| Formula | Case | Theory | Remark | Result |
|---|---|---|---|---|
| (101)-oriented α-cristobalite SiO2 capped with 4.9 OCH3 per nm² of surface | reaction OMe* + aniline → NHPh* + MeOH, 1.63 nm² cell, gas at 10 Pa | transition-state theory on r2SCAN+rVV10 | this method missed its lab check on sticking probabilities | Arrhenius activation energy of the reaction from the adsorbed state (250 °C) 1.84 eV; log10 of the prefactor of the reaction from the adsorbed state in s⁻¹ (250 °C) 10.5; log10 of the rate constant of the reaction from the adsorbed state in s⁻¹ (250 °C) -7.2; log10 of the reverse rate constant in s⁻¹ (250 °C) -2.1; log10 of the reaction probability per collision (250 °C) -19.1 |
| bare ruthenium(0001) | reaction Ru(tmm)(CO)3 → C7H5O3Ru* + H* (by C-H scission; Ru(tmm)(CO)3 = tricarbonyl(trimethylenemethane)ruthenium) at a full inhibitor layer of ethanol (bound by EtOH → C2H5O* + ½ H2; 5.7 per nm²), 1.57 nm² cell, gas at 10 Pa | transition-state theory on r2SCAN+rVV10 | not checked against measurements; an unconfirmed saddle; the inhibitors move aside, over an unknown barrier; with estimated vibrations | Arrhenius activation energy of the reaction from the adsorbed state (250 °C) 1.04 eV; log10 of the prefactor of the reaction from the adsorbed state in s⁻¹ (250 °C) 12.5; log10 of the rate constant of the reaction from the adsorbed state in s⁻¹ (250 °C) 2.5; log10 of the reverse rate constant in s⁻¹ (250 °C) 6.1; log10 of the reaction probability per collision (250 °C) -11.6 |
| amorphous HfO2 with 6.7 OH per nm² | reaction [C2H3O2]* + Ru(tmm)(CO)3 → [C2H3O2]Ru(tmm)(CO)2* + CO (Ru(tmm)(CO)3 = tricarbonyl(trimethylenemethane)ruthenium) at a full inhibitor layer of acetic acid (bound by AcOH + OH* → C2H3O2* + H2O; 6.7 per nm²), 1.19 nm² cell, gas at 10 Pa | transition-state theory on HSE06-D3(BJ)//r2SCAN+rVV10 | not checked against measurements; an unconfirmed saddle; one patch of a glass that a learned potential made; with estimated vibrations | Arrhenius activation energy of the reaction from the adsorbed state (250 °C) 1.95 eV; log10 of the rate constant of the reaction from the adsorbed state in s⁻¹ (250 °C) -5.6; log10 of the reverse rate constant in s⁻¹ (250 °C) 5.0; log10 of the reaction probability per collision (250 °C) -18.0 |
| amorphous Si3N4 with 4.3 NH2 and 4.3 NH per nm² | reaction N-H* + Ru(EtCp)2 → N-Ru(EtCp)* + EtCpH (Ru(EtCp)2 = bis(ethylcyclopentadienyl)ruthenium) at a full inhibitor layer of 2,2,6,6-tetramethyl-3,5-heptanedione (enol) (bound by Hthd + NH2* → C11H19O2* + NH3; 1.7 per nm²), less one molecule per cell,, 1.16 nm² cell, gas at 10 Pa | transition-state theory on HSE06-D3(BJ)//r2SCAN+rVV10 | not checked against measurements; crowded by its periodic images; its edge-sharing tetrahedra may be unusually reactive; one patch of a glass that a learned potential made; the reference layer relaxed to a lower form; the slab has a lower form; with estimated vibrations | Arrhenius activation energy of the reaction from the adsorbed state (250 °C) 2.58 eV; log10 of the rate constant of the reaction from the adsorbed state in s⁻¹ (250 °C) -11.9; log10 of the forward rate per site in s⁻¹, ignoring the reverse reaction (250 °C) -16.8 |